Calculated properties

Compound & System & Functional & Remark & Result \\
\hline
model Ru native oxide: disordered RuO$_2$ overlayer on Ru(0001), 3.8 OH per nm² & reaction O-H* + Ru(EtCp)2 → O-Ru(EtCp)* + EtCpH (Ru(EtCp)2 = bis(ethylcyclopentadienyl)ruthenium) at a full inhibitor layer of acetylacetone (enol) (bound by Hacac + OH* → C5H7O2* + H2O; 2.5 per nm²), less one molecule per cell,, A = 1.57 nm² per cell & r²SCAN+rVV10 & not checked against measurements; one patch of a glass that a learned potential made & energy change of reaction from isolated reactants to adsorbed products 0.47 eV \\
wurtzite-type CoO(0001) surface with a bridging OH coverage of 5.7 nm⁻² (model of the native oxide of Co) & reaction [C2H5O]* + Hf(NMe2)4 → NMe2* + [C2H5O]Hf(NMe2)3 (Hf(NMe2)4 = tetrakis(dimethylamido)hafnium) at a full inhibitor layer of ethanol (bound by EtOH + OH* → C2H5O* + H2O; 5.7 per nm²), less one molecule per cell,, A = 1.40 nm² per cell & rev-vdW-DF2//r²SCAN+rVV10 & not checked against measurements; other bonds change too; this method nearly closes the oxide's gap & reaction energy between isolated reactants and isolated products 0.03 eV \\
bare cubic TaN(100), distorted & reaction Ta(NMe2)5 → Ta(NMe2)4* + NMe2* (Ta(NMe2)5 = pentakis(dimethylamido)tantalum) at a full inhibitor layer of aniline (bound by aniline → C6H6N* + ½ H2; 3.9 per nm²), less one molecule per cell,, 1.54 nm² cell & r²SCAN+rVV10 & not checked against measurements; a product has no bond to the surface, and might desorb; its electronic state is in doubt; the ideal slab's distortion is peculiar to this cell & energy change of reaction from isolated reactants to adsorbed products -0.30 eV \\
amorphous SiO$_2$ film surface with an areal OH density of 4.1/nm² & reaction [C7H5O2]* + MoO2Cl2 → Cl* + [C7H5O2]MoO2Cl at a full inhibitor layer of benzoic acid (bound by PhCOOH + OH* → C7H5O2* + H2O; 3.4 per nm²), less one molecule per cell,, A = 1.45 nm² per cell & HSE06-D3(BJ)//r²SCAN+rVV10 & not checked against measurements; one patch of a glass that a learned potential made; the slab has a lower form & reaction energy between isolated reactants and isolated products 0.77 eV \\
(2×1)-O/W(110) with 1/2 ML of O at 3-fold sites & reaction MoO2Cl2 → MoOCl2* + O*, A = 1.13 nm² per cell & r²SCAN+rVV10 & not checked against measurements; the path was followed in a higher electronic state & energy change of reaction from isolated reactants to adsorbed products -2.69 eV \\
Ru(0001), with a quarter layer of O in hcp hollows (2×2) & reaction MoO2Cl2 → MoO2Cl* + Cl* at a full inhibitor layer of aniline (bound by aniline → C6H6N* + ½ H2; 4.0 per nm²), 1.76 nm² cell & rev-vdW-DF2//r²SCAN+rVV10 & not checked against measurements; the inhibitors move aside, over an unknown barrier & energy change of reaction from isolated reactants to adsorbed products 0.30 eV \\
amorphous MoO$_3$ with 4.1 × 10¹⁴ OH/cm² (model of Mo native oxide) & reaction O-H* + Mo(MeCp)(CO)2(NO) → O-Mo(CO)2(NO)* + MeCpH (Mo(MeCp)(CO)2(NO) = dicarbonyl(methylcyclopentadienyl)(nitrosyl)molybdenum), A = 1.46 nm² per cell & rev-vdW-DF2//r²SCAN+rVV10 & not checked against measurements; one patch of a glass that a learned potential made & energy change of reaction from isolated reactants to adsorbed products -0.79 eV \\
amorphous Al$_2$O$_3$ film surface with an areal OH density of 7.2/nm² & reaction SiHCl3 → SiHCl2* + Cl* (with one of the surface's OH pulled off it and onto the Si, so that the unit has no bond to the surface), A = 1.11 nm² per cell & ωB97M-V//r²SCAN+rVV10 & not checked against measurements; a product has no bond to the surface, and might desorb; one patch of a glass that a learned potential made; other bonds change too; the slab has a lower form & energy change of reaction from isolated reactants to adsorbed products -1.23 eV \\